[r²SCAN] Hf3Pt2Al4 [C2/m]: hafnium 5d occupation number per atom = 3.1, occupied Hf 5d band center relative to the Fermi level = -2.60 eV, platinum 5d occupation number per atom = 8.9, occupied Pt 5d band center relative to the Fermi level = -4.31 eV, aluminum 3p occupation number per atom = 2.3, occupied Al 3p band center relative to the Fermi level = -3.51 eV
[r²SCAN] iridium diselenide [Pnma]: iridium 5d occupation number per atom = 7.7, DOS-weighted average of E − E_VBM over occupied Ir 5d states = -3.36 eV, selenium 4p occupation number per atom = 4.2, DOS-weighted average of E − E_VBM over occupied Se 4p states = -4.34 eV
[r²SCAN] KRh(SeO4)2 [R-3]: oxygen 2p occupation number per atom = 4.8, DOS-weighted average of E − E_VBM over occupied O 2p states = -3.72 eV
[r²SCAN] Ba3YRh2O9 [P-3m1]: barium 5p occupation number per atom = 5.9, occupied Ba 5p band center relative to the Fermi level = -11.47 eV, yttrium 4d occupation number per atom = 1.4, occupied Y 4d band center relative to the Fermi level = -3.61 eV, rhodium 4d occupation number per atom = 6.8, occupied Rh 4d band center relative to the Fermi level = -4.09 eV
[r²SCAN] HfTa2Si2 [P4/mbm]: hafnium 5d occupation number per atom = 3.2, occupied Hf 5d band center relative to the Fermi level = -2.72 eV, tantalum 5d occupation number per atom = 4.2, occupied Ta 5d band center relative to the Fermi level = -2.94 eV, silicon 3p occupation number per atom = 2.9, occupied Si 3p band center relative to the Fermi level = -4.45 eV
[r²SCAN+rVV10] C8H13ClN4O3 [C2]: carbon 2p occupation number per atom = 2.5, DOS-weighted average of E − E_VBM over occupied C 2p states = -5.22 eV, hydrogen 1s occupation number per atom = 0.6, DOS-weighted average of E − E_VBM over occupied H 1s states = -6.29 eV, oxygen 2p occupation number per atom = 4.7, DOS-weighted average of E − E_VBM over occupied O 2p states = -2.41 eV
[r²SCAN] SrMgAg [Pnma]: silver 4d occupation number per atom = 9.9, occupied Ag 4d band center relative to the Fermi level = -5.08 eV
[r²SCAN] LiZrCoSn [F-43m]: tin 5p occupation number per atom = 3.3, DOS-weighted average of E − E_VBM over occupied Sn 5p states = -2.83 eV
[r²SCAN] B2 NiGa [Pm-3m]: nickel 3d occupation number per atom = 8.9, occupied Ni 3d band center relative to the Fermi level = -2.21 eV, gallium 4s occupation number per atom = 1.1, occupied Ga 4s band center relative to the Fermi level = -7.91 eV, gallium 4p occupation number per atom = 2.4, occupied Ga 4p band center relative to the Fermi level = -4.82 eV
[r²SCAN] Li2Ca7TlN2 [Cmmm]: thallium 6s occupation number per atom = 1.7, occupied Tl 6s band center relative to the Fermi level = -6.51 eV, thallium 6p occupation number per atom = 3.6, occupied Tl 6p band center relative to the Fermi level = -0.85 eV, nitrogen 2p occupation number per atom = 4.9, occupied N 2p band center relative to the Fermi level = -2.24 eV
[r²SCAN] Sr3Pd2Ge3 [Cmcm]: palladium 4d occupation number per atom = 9.4, occupied Pd 4d band center relative to the Fermi level = -3.23 eV, germanium 4s occupation number per atom = 1.7, occupied Ge 4s band center relative to the Fermi level = -8.16 eV, germanium 4p occupation number per atom = 3.4, occupied Ge 4p band center relative to the Fermi level = -1.97 eV
[r²SCAN+rVV10] C16H20Cl2N4O4 [C2]: nitrogen 2p occupation number per atom = 3.7, DOS-weighted average of E − E_VBM over occupied N 2p states = -6.36 eV, chlorine 3p occupation number per atom = 5.7, DOS-weighted average of E − E_VBM over occupied Cl 3p states = -0.75 eV
[r²SCAN] Y4CoGa12 [Im-3m]: gallium 4p occupation number per atom = 2.0, occupied Ga 4p band center relative to the Fermi level = -3.27 eV
[r²SCAN+rVV10] Rb3PrAc2S6 [C2/m]: rubidium 4p occupation number per atom = 6.0, DOS-weighted average of E − E_VBM over occupied Rb 4p states = -9.72 eV, praseodymium 5d occupation number per atom = 1.7, actinium 6d occupation number per atom = 1.8, actinium 5f occupation number per atom = 0.5, DOS-weighted average of E − E_VBM over occupied Ac 5f states = -1.85 eV
[r²SCAN+U] Cu2ZnIrO6 [P1]: oxygen 2p occupation number per atom = 5.0, DOS-weighted average of E − E_VBM over occupied O 2p states = -3.65 eV
[r²SCAN+rVV10] K2AgCaBr5 [Cmc21]: potassium 3p occupation number per atom = 6.0, DOS-weighted average of E − E_VBM over occupied K 3p states = -12.77 eV, silver 4d occupation number per atom = 9.9, DOS-weighted average of E − E_VBM over occupied Ag 4d states = -2.17 eV, bromine 4p occupation number per atom = 5.7, DOS-weighted average of E − E_VBM over occupied Br 4p states = -2.21 eV
[r²SCAN+U] CaTiTa(PO4)3 [R3c]: oxygen 2p occupation number per atom = 4.9, DOS-weighted average of E − E_VBM over occupied O 2p states = -6.49 eV
[r²SCAN] Ra2InO3Cl [P4/nmm]: indium 5s occupation number per atom = 0.6, DOS-weighted average of E − E_VBM over occupied In 5s states = -4.73 eV, indium 5p occupation number per atom = 0.8, DOS-weighted average of E − E_VBM over occupied In 5p states = -2.73 eV, oxygen 2p occupation number per atom = 5.2, DOS-weighted average of E − E_VBM over occupied O 2p states = -1.24 eV
[r²SCAN] Ba5PtAg [P21/m]: barium 5p occupation number per atom = 6.0, occupied Ba 5p band center relative to the Fermi level = -14.51 eV, platinum 5d occupation number per atom = 9.5, occupied Pt 5d band center relative to the Fermi level = -3.02 eV, silver 4d occupation number per atom = 9.9, occupied Ag 4d band center relative to the Fermi level = -4.81 eV
[r²SCAN+rVV10] Na2U3Se8 [C2/m]: uranium 6d occupation number per atom = 2.5, uranium 5f occupation number per atom = 2.8, DOS-weighted average of E − E_VBM over occupied U 5f states = -1.17 eV, selenium 4p occupation number per atom = 4.4, DOS-weighted average of E − E_VBM over occupied Se 4p states = -2.31 eV
[r²SCAN+rVV10] RbK2Tl3I6 [C2/m]: thallium 6p occupation number per atom = 0.9, iodine 5p occupation number per atom = 5.5, DOS-weighted average of E − E_VBM over occupied I 5p states = -1.15 eV
[r²SCAN+rVV10] SrCaAgBi [F-43m]: silver 4d occupation number per atom = 9.9, DOS-weighted average of E − E_VBM over occupied Ag 4d states = -5.03 eV, bismuth 6s occupation number per atom = 1.8, DOS-weighted average of E − E_VBM over occupied Bi 6s states = -11.16 eV, bismuth 6p occupation number per atom = 4.7, DOS-weighted average of E − E_VBM over occupied Bi 6p states = -2.60 eV
[r²SCAN+rVV10] Ba2MgGa2As4 [C2/m]: barium 5p occupation number per atom = 6.0, DOS-weighted average of E − E_VBM over occupied Ba 5p states = -13.93 eV, gallium 4s occupation number per atom = 1.1, DOS-weighted average of E − E_VBM over occupied Ga 4s states = -7.42 eV, gallium 4p occupation number per atom = 1.9, arsenic 4s occupation number per atom = 1.7
[r²SCAN+U] ZnCo2SbO6 [P1]: antimony 5p occupation number per atom = 1.0, DOS-weighted average of E − E_VBM over occupied Sb 5p states = -5.43 eV, oxygen 2p occupation number per atom = 5.1, DOS-weighted average of E − E_VBM over occupied O 2p states = -3.45 eV
[r²SCAN] Ta4Nb4Pt [I4/mmm]: tantalum 5d occupation number per atom = 3.9, occupied Ta 5d band center relative to the Fermi level = -2.07 eV, niobium 4d occupation number per atom = 4.3, occupied Nb 4d band center relative to the Fermi level = -1.75 eV, platinum 5d occupation number per atom = 8.8, occupied Pt 5d band center relative to the Fermi level = -4.41 eV
[r²SCAN] AgGa14Al [P4/mmm]: aluminum 3p occupation number per atom = 1.8, occupied Al 3p band center relative to the Fermi level = -5.01 eV
[r²SCAN] Ba2BiCmO6 [P21/c]: occupation number n_6d per Cm atom = 1.3, centre of the filled Cm 6d band with respect to the valence band maximum = -3.35 eV, occupation number n_5f per Cm atom = 7.1, centre of the filled Cm 5f band with respect to the valence band maximum = -1.12 eV, oxygen 2p occupation number per atom = 5.0, DOS-weighted average of E − E_VBM over occupied O 2p states = -2.72 eV
[r²SCAN+U] SrMnPuO6 [P-31c]: oxygen 2p occupation number per atom = 4.7, DOS-weighted average of E − E_VBM over occupied O 2p states = -2.70 eV
[r²SCAN+U] Ba3Ta4MoO15 [P4/mbm]: barium 5p occupation number per atom = 5.9, occupied Ba 5p band center relative to the Fermi level = -12.85 eV, tantalum 5d occupation number per atom = 2.3, occupied Ta 5d band center relative to the Fermi level = -5.97 eV, molybdenum 4d occupation number per atom = 3.7, occupied Mo 4d band center relative to the Fermi level = -4.45 eV
[r²SCAN] RhInSb [F-43m]: rhodium 4d occupation number per atom = 8.5, occupied Rh 4d band center relative to the Fermi level = -2.43 eV, indium 5s occupation number per atom = 1.2, occupied In 5s band center relative to the Fermi level = -5.85 eV, indium 5p occupation number per atom = 1.9, antimony 5s occupation number per atom = 1.5
[r²SCAN] InGa2Sn [Pmmn]: gallium 4p occupation number per atom = 1.9, occupied Ga 4p band center relative to the Fermi level = -3.68 eV, tin 5s occupation number per atom = 1.4, occupied Sn 5s band center relative to the Fermi level = -6.74 eV, tin 5p occupation number per atom = 2.3, occupied Sn 5p band center relative to the Fermi level = -3.08 eV
[r²SCAN] Ba3CuIn [C2/m]: barium 5p occupation number per atom = 6.0, occupied Ba 5p band center relative to the Fermi level = -14.42 eV, copper 3d occupation number per atom = 9.9, occupied Cu 3d band center relative to the Fermi level = -3.01 eV, indium 5s occupation number per atom = 1.7, occupied In 5s band center relative to the Fermi level = -4.93 eV